Calculated properties

At the SCAN0 level, tetragonal tin silicide (SnSi5) (#119) (P = 4.5 GPa) shows a calculated band gap of 1.65 eV.

According to PBEsol, BeCdGeSO3 (P1) has an electron effective mass of 0.28 electron masses.

According to r2SCAN, antiperovskite Co3InN has a formation energy of -0.02 eV per atom.

At the PBEsol level, tetragonal Ta-W compound Ta5W3 (#123) shows a phonon-limited resistivity at 300 K of 9.4 μΩ cm.

According to PBEsol, orthorhombic beryllium zinc selenide (BeZnSe2) (#33) has a mean electronic relative permittivity of 6.683 and a long-wavelength refractive index (mean over directions) of 2.585.

According to LDA (VWN), orthorhombic cesium potassium lithium chloride (CsK2LiCl4) (#65) has an electron effective mass of 0.43 electron masses.

At the HSE06 level, WO3 (P-421m) shows a lowest optical phonon at the zone centre (negative if imaginary) of 26.76 cm⁻¹.

At the PBEsol level, tetragonal aluminum gallium nitride (AlGa4N5) (#87) shows a bulk modulus of 239 GPa.

At the r2SCAN-L level, Zr3ZnC (Pm-3m) shows a formation energy of -0.48 eV per atom.

According to vdW-DF3-opt2, Au2Ga2TeSe3 (C2) has a volume of 25.7 Å³ per atom.

According to PBEsol, hexagonal Zn-Zr compound ZnZr3 (#194) (constrained to the MgZr3 lattice) (remark: doubtful) has a resistivity from phonons at 300 K (in the basal plane) of 146.9 μΩ cm, a resistivity from phonons at 300 K (along c) of 162.8 μΩ cm, an electron-phonon coupling constant λ of 1.283 and an electrons' mean free path at 300 K of 0.906 nm.

At the HSE06 level, rhombohedral rubidium tantalum oxide (RbTaO3) (#148) (constrained to the KTaO3 lattice) shows a calculated smallest direct gap of 6.160 eV.

At the LDA level, trigonal Al4N3P (#156) (P = 9 GPa) shows a density of states within about 0.2 eV of the Fermi level of 0.115 states/eV per atom.

According to PBEsol, tetragonal magnesium aluminum selenide (MgAl2Se4) (#121) ((001)-plane biaxial strain: +3%, cell clamped out of plane) has a static dielectric constant of 8.4.

According to HSE06, rhombohedral SrMg2TeO6 (#148) has a calculated smallest direct gap of 5.461 eV, a shear modulus (Hill average) of 75.40 GPa, a Young's modulus (Hill average) of 190.3 GPa, an elastic constant C11 of 244.1 GPa, an elastic constant C12 of 82.00 GPa and an elastic constant C13 of 67.65 GPa.

According to LDA, rhombohedral Sc-Au-In compound Sc2Au3In2 (#166) (constrained to the Sc2Rh3In2 lattice) has a density of states within about 0.2 eV of the Fermi level of 0.551 states/eV per atom.

According to PET-MAD-S 1.6 (machine-learned potential), monoclinic Ta2VCN2 (#8) has a formation energy of -1.07 eV per atom.

According to HSE12s, monoclinic MgCd2Ge3As6 (#5) has a density of states within about 0.4 eV of the Fermi level of 0.091 states/eV per atom.

At the r2SCAN level, Li2PbTe3 (Imm2) shows a calculated band gap of 0.17 eV.

According to HSE06, In2AsN (P4/mmm) (at 2 GPa) has a density of states within about 0.2 eV of the Fermi level of 0.299 states/eV per atom and a mean Fermi velocity of 5.828 10⁵ m/s.

According to r2SCAN, hexagonal Zr-Au-Al compound ZrAuAl (#194) has a density of states within about 0.2 eV of the Fermi level of 0.668 states/eV per atom.

According to HSE06, plattnerite (PbO2) ((110)-plane biaxial strain: +1.5%, cell clamped out of plane) has a calculated smallest direct gap of 0.221 eV, an energy relative to the unstrained cell of 8.174 meV/atom and a mean in-plane stress, positive in tension of 6.045 GPa.

According to PBEsol, Ag2GeS3 (Cc) (-1% biaxial strain in the (010) plane) has an energy relative to the unstrained cell of 1.157 meV/atom and a mean in-plane stress, positive in tension of -0.864 GPa.

According to r2SCAN, monoclinic lead cadmium zinc selenide (PbCd2ZnSe4) (#6) (biaxially strained by -1.2% in the (001) plane) has a calculated smallest direct gap of 1.652 eV.